## La2Cu2SO3 (space group R-3m, rhombohedral)
GGA-PBEsol results
median energy of the optical transitions: 5.479 eV

## scandium manganese aluminum silicide (Sc3MnAl3Si2) (space group P-62m, hexagonal), (10-10) face, 17.1 Å thick layer
r²SCAN results
remark: not the ground state
mean distance to the nearest neighbour: 2.624 Å
distance between the film's outermost nuclei: 15.96 Å
shortest distance between two atoms: 2.539 Å

## K2Ca2SbBi (space group P4mm, tetragonal), Ge dopant on a Bi site, substituted fraction x = 1/4
HSE results
calculated widest gap near the Fermi level: 0.589 eV
calculated gap between filled and empty levels: 0.577 eV
net spin moment of the cell: 1 μB
largest spin moment on one atom: 0.394 μB

## sodium lithium zinc oxide (NaLiZnO2) (space group C2/m, monoclinic), (100) face, 10.5 Å thick layer
SCAN+rVV10 results
electron affinity: 1.93 eV

## distrontium stannate (space group Cmce, orthorhombic), Ta dopant on a Sr site, substituted fraction x = 1/8
HSE results
substitution energy: 2.88 eV

## Ho2CN2O2 (space group P-3m1), Lu substituting for Ho, 1 in 8
r²SCAN results
net spin moment of the cell: 28 μB
largest spin moment on one atom: 3.930 μB

## ordered Ga0.5Al0.5Se0.5S0.5 (space group P3m1, trigonal)
PET-OMAD-S+D3(BJ) (machine-learned potential) results
lowest optical phonon at the zone centre (negative if imaginary): 53.80 cm⁻¹

## Mn5Si3-type Zr5Si3 (space group P63/mcm, hexagonal), Zn dopant on a Si site, substituted fraction x = 1/12
LDA results
remark: doubtful: it includes the strain energy of another functional's geometry
substitution energy: 1.90 eV

## TiCu6Al6 intermetallic (space group C2/m, monoclinic), neutral Al-on-Cu antisite (site 2 of 2), 26-atom cell, chemical potentials of the pure elements
r²SCAN results
defect formation energy: 0.49 eV

## Ag2MnSnS4 (space group I-4), Bi substituting for Sn, 1 in 4
SevenNet-l3i5 (machine-learned potential) results
substitution energy: 0.65 eV

## Pb2SSe (space group Pmn21), (100) surface, 4.3 Å film
r²SCAN results
mean distance to the nearest neighbour: 2.775 Å
distance between the film's outermost nuclei: 2.186 Å
shortest distance between two atoms: 2.727 Å

## InSbO3 (space group R3m, rhombohedral), (11-20) face, 11.9 Å thick layer
GGA-PBEsol results
mean distance to the nearest neighbour: 2.022 Å
distance between the film's outermost nuclei: 11.05 Å
shortest distance between two atoms: 1.946 Å

## Sc4Ag2CuAl intermetallic (space group R-3m, rhombohedral), Mg dopant on an Ag site, substituted fraction x = 1/8
GGA-PBEsol results
density of states within about 0.4 eV of the Fermi level: 0.894 states/eV per atom

## IrRhCuSi (space group F-43m), neutral Cu-on-Rh antisite, 32-atom cell, from the pure elements
r²SCAN results
defect formation energy: 0.90 eV

## rubidium platinum telluride (Rb2PtTe2) (space group Immm, orthorhombic), (100) face, 4.0 Å thick layer
HSE results
electron affinity: 3.62 eV

## SrPb2Te2Se (space group Immm, orthorhombic)
GGA-PBEsol results
hole mass (harmonic mean over directions): 0.181 m_e
shear modulus (Hill average): 23.24 GPa
Young's modulus (Hill average): 59.36 GPa
highest zone-centre vibration of the computed cell: 131.8 cm⁻¹
energy of mixing from SrPb2Te3 and SrPb2Se3 in the Immm structure: 13.07 meV/atom
Poisson's ratio (Hill average): 0.277